At the r²SCAN level, the monoclinic CoS2Cl2 (001) surface (C2/m) (slab thickness = 13.9 Å) shows a mean distance to the nearest neighbour of 2.129 Å, a distance between the film's outermost nuclei of 13.07 Å and a shortest distance between two atoms of 1.912 Å.
At the r²SCAN level, the tetragonal ScPdAuAg (100) surface (I-4m2) (slab thickness = 4.0 Å) shows a mean distance to the nearest neighbour of 2.724 Å, a distance between the film's outermost nuclei of 2.675 Å and a shortest distance between two atoms of 2.651 Å.
According to HSE06, the rhombohedral MgCdSeTe (11-20) surface (R3m) (slab thickness = 8.8 Å) has a mean distance to the nearest neighbour of 2.618 Å, a distance between the film's outermost nuclei of 7.521 Å and a shortest distance between two atoms of 2.523 Å.
According to r²SCAN, the tetragonal Sc3NiZn2 (101) surface (P4/mmm) (slab thickness = 12.3 Å) has a mean distance to the nearest neighbour of 2.705 Å, a distance between the film's outermost nuclei of 11.28 Å and a shortest distance between two atoms of 2.475 Å.
According to r²SCAN, the trigonal ScInAl2N4 (11-20) surface (P3m1) (slab thickness = 6.6 Å) has a mean distance to the nearest neighbour of 1.892 Å, a distance between the film's outermost nuclei of 5.336 Å and a shortest distance between two atoms of 1.790 Å.
At the PBEsol level, a thin film exposing the (110) face of PdAl (≈10 Å thick, Al → Ga substitution at the outermost Al sites) shows a mean distance to the nearest neighbour of 2.526 Å, a height between the outermost atoms of 9.734 Å and a distance from a replaced site to the nearest atom of the rest of the film of 2.568 Å.
At the r²SCAN level, the rhombohedral Cd2STe (11-20) surface (R3m) (slab thickness = 8.7 Å) shows a mean distance to the nearest neighbour of 2.576 Å, a distance between the film's outermost nuclei of 7.589 Å and a shortest distance between two atoms of 2.484 Å.
According to r²SCAN, the trigonal Ti3TaIn2 (11-20) surface (P-3m1) (slab thickness = 9.3 Å) has a mean distance to the nearest neighbour of 2.783 Å, a distance between the film's outermost nuclei of 7.589 Å and a shortest distance between two atoms of 2.690 Å.
At the r²SCAN level, the tetragonal BaAu2InBi (100) surface (I-4m2) (slab thickness = 4.7 Å) shows a mean distance to the nearest neighbour of 2.883 Å, a distance between the film's outermost nuclei of 2.917 Å and a shortest distance between two atoms of 2.768 Å.
At the r²SCAN level, the (110) surface of RhPt2Al3 (P4/mmm) (6.2 Å film) shows a mean distance to the nearest neighbour of 2.594 Å, a distance between the film's outermost nuclei of 4.270 Å and a shortest distance between two atoms of 2.526 Å.
At the r²SCAN level, the tetragonal Ti2RuNiSb2 (110) surface (I-42d) (slab thickness = 8.5 Å) shows a mean distance to the nearest neighbour of 2.459 Å, a distance between the film's outermost nuclei of 6.895 Å and a shortest distance between two atoms of 2.331 Å.
According to r²SCAN, the orthorhombic copper germanium sulfide (010) surface (Imm2) (slab thickness = 11.0 Å) has a mean distance to the nearest neighbour of 2.206 Å, a distance between the film's outermost nuclei of 9.375 Å and a shortest distance between two atoms of 2.185 Å.
According to r²SCAN, the FeB-type titanium monosilicide (110) surface (slab thickness = 4.7 Å) has a mean distance to the nearest neighbour of 2.460 Å, a distance between the film's outermost nuclei of 3.379 Å and a shortest distance between two atoms of 2.341 Å.
According to r²SCAN, the tetragonal LaScTiIr2 (100) surface (I-4m2) (slab thickness = 4.3 Å) has a mean distance to the nearest neighbour of 2.533 Å, a distance between the film's outermost nuclei of 2.888 Å and a shortest distance between two atoms of 2.361 Å.
At the r²SCAN level, the (110) surface of GaGe2Sb (I-42d) (6.3 Å film) shows a mean distance to the nearest neighbour of 2.517 Å, a distance between the film's outermost nuclei of 4.988 Å and a shortest distance between two atoms of 2.445 Å.
At the PBEsol level, the (010) surface of SrSb2 (P21/m) (13.0 Å film) shows a mean distance to the nearest neighbour of 3.008 Å, a distance between the film's outermost nuclei of 11.19 Å and a shortest distance between two atoms of 2.817 Å.